Computed values

With HSE06-D3(BJ)//r2SCAN+rVV10, we obtain for the etch step (*C)3SiH + HF(g) → (*C)3SiF + H2(g) (HF replacing H) on 4H-SiC(0001), with one H on each top Si atom (0.98 nm² cell) (remark: not checked against measurements; on the hexagonally stacked one of this polytype's two terraces) an adsorption energy of the pre-reaction complex (negative if exothermic) of -0.12 eV, an E$_{rxn}$ (non-interacting products minus non-interacting reactants) of -1.18 eV, an energy of reaction from infinitely separated reactants to surface-bound products prior to desorption of -1.23 eV and a desorption energy of the gas-phase product of 0.05 eV.
Calculations on the reaction SiH2Cl2(g) → SiHCl2* + H* (dissociative adsorption) at neighbouring atoms of two dimers in one row (bare Si and bare Si) on 2×1 reconstruction of the clean Si(001) surface (2.36 nm² simulation cell) with r2SCAN+rVV10 (remark: not checked against measurements) yield a precursor-state adsorption energy before reaction (negative = bound) of -0.42 eV.
With ωB97M-V//r2SCAN+rVV10, we obtain for the reaction Mg(C5H5)2(g) + H* → MgC5H5* + C5H6(g) (exchange with a surface group; the molecule's C atom bonds to the surface group's H atom, and the rest of the molecule stays on the surface) at a surface N adatom on H-covered GaN(0001)-2×2 with N adatoms (1.05 nm² cell) (remark: not checked against measurements) a precursor-state adsorption energy before reaction (negative = bound) of -1.20 eV, a reaction energy with both reactants and products at infinite separation of 0.62 eV, an E$_{rxn}$ with the gaseous product still adsorbed, relative to the separated reactants of -0.05 eV and a product desorption energy of 0.67 eV.
With rev-vdW-DF2//r2SCAN+rVV10, we obtain for the etch step Br2(g) → Br and Br, at the surface (Br2 breaking its Br-Br bond) on bare anatase TiO2(001) (1.28 nm² cell) (remark: not checked against measurements) an adsorption energy of the unreacted molecule (negative = exothermic) of -0.93 eV.